DFT results

single Cl2 molecule on a suspended graphene membrane with one hydrogen-passivated pore (six atoms of one ring removed, 6 edge sites, one H per site) by RPBE-D3(0) on r2SCAN+rVV10 geometries (remark: r2SCAN+rVV10 missed its lab check on the few such cases measured; Cl comes free of the sheet; one such state, which may not be the lowest) -> energy relative to the free gas (dissociated) -0.66 eV
one He atom on free-standing monolayer h-BN with a four-atom hole (one N and its three neighbours) whose 6 rim atoms are replaced by O by HSE06-D3(BJ) on r2SCAN+rVV10 geometries (remark: r2SCAN+rVV10 missed its lab check on the few such cases measured; partly strain, at r2SCAN+rVV10's lattice constant) -> ΔETS for permeation (vs. free gas) 0.103 eV, translocation barrier measured from the physisorption minimum 0.128 eV
one H2 molecule on free-standing monolayer 1H-MoS2 with two S vacancies, one in each face and as close as they can be by RPBE-D3(0) on r2SCAN+rVV10 geometries (remark: r2SCAN+rVV10 missed its lab check on the few such cases measured; the gas bonds to the opening on its way, and may stay there; the molecule splits and forms again on the way; the molecule can also react with the sheet; partly strain, at r2SCAN+rVV10's lattice constant) -> ΔETS for permeation (vs. free gas) 0.89 eV, translocation barrier measured from the physisorption minimum 0.97 eV
isolated NH3 molecule on a freestanding monolayer of hexagonal BN with a four-atom nanopore (one nitrogen atom and its three neighbors missing) whose 6 rim atoms are replaced by oxygen by RPBE-D3(0) on r2SCAN+rVV10 geometries (remark: r2SCAN+rVV10 missed its lab check on the few such cases measured; partly strain, at r2SCAN+rVV10's lattice constant) -> ΔETS for permeation (vs. free gas) 1.17 eV, translocation barrier measured from the physisorption minimum 1.45 eV
one H2 molecule on free-standing pristine monolayer InSe by RPBE-D3(0) on r2SCAN+rVV10 geometries (remark: r2SCAN+rVV10 missed its lab check on the few such cases measured; partly strain, at r2SCAN+rVV10's lattice constant) -> ΔETS for permeation (vs. free gas) 1.78 eV, translocation barrier measured from the physisorption minimum 1.83 eV, energy needed to climb from the intrapore minimum to the highest point on the way through 1.20 eV
isolated H2O molecule on defect-free, free-standing hexagonal bilayer SiO2 by RPBE-D3(0) on r2SCAN+rVV10 geometries (remark: r2SCAN+rVV10 missed its lab check on the few such cases measured; partly strain, at r2SCAN+rVV10's lattice constant) -> ΔETS for permeation (vs. free gas) 0.346 eV, translocation barrier measured from the physisorption minimum 0.514 eV, energy needed to climb from the intrapore minimum to the highest point on the way through 0.56 eV